First-principles data

Within r2SCAN-D4//ωB97X-D3(BJ), the gas-phase dissociative ionization e⁻ + ZnCl2(NHMe2) → ZnCl2 + HNMe2⁺ + 2 e⁻ (remark: not checked against measurements) is found to have a thermochemical threshold energy at 0 K of 9.03 eV.

Silver incorporated on the yttrium sublattice in cubic Y2O3 (space group Ia-3, no. 206) (site 8a, first coordination shell 6 × O, average site–O distance 2.28 Å) was studied in HSE06 (remark: less sure for a partly filled d or f shell; the host's gap may be too narrow), where its transition level above valence band (+2/+1) equals 0.58 eV, its transition level below conduction band (+2/+1) equals 5.07 eV, its transition level above valence band (+1/0) equals 1.02 eV, its transition level below conduction band (+1/0) equals 4.64 eV, its transition level above valence band (0/-1) equals 1.72 eV and its transition level below conduction band (0/-1) equals 3.94 eV.

F-43m InAs containing 2.8×10²⁰ cm⁻³ of Si_In defects (1.56% of In sites) (neutral dopants in a periodic supercell, lattice constants fixed at the undoped r2SCAN+rVV10 values, without SOC) was studied in LAK on r2SCAN geometries (remark: not checked against measurements; the sampled k-points may miss some valleys), where its Fermi level above the conduction band edge (undoped host with as many electrons in jellium) equals 1.072 eV.

Within LAK ΔSCF on r2SCAN geometries, an In atom (neighbours O at 2.08, 2.12, 2.18, 2.20, 2.23 and 2.37 Å; nearest metal Zn at 3.15 Å; 2.9 Å from the defect) at interstitial H (charge +1; as a hydroxyl; nearest metals In at 2.4 Å, In at 2.8 Å, In at 2.8 Å, In at 2.9 Å and Ga at 3.0 Å) in amorphous indium gallium zinc oxide with an atomic ratio of In:Ga:Zn = 4:1:1 (remark: not checked against measurements; a learned potential made the glass; without the cell's charged background, about 0.2 eV higher per unit of positive charge) is found to have a core-level In 3d binding-energy shift (relative to its element's mean in the defect-free film) of -0.13 eV.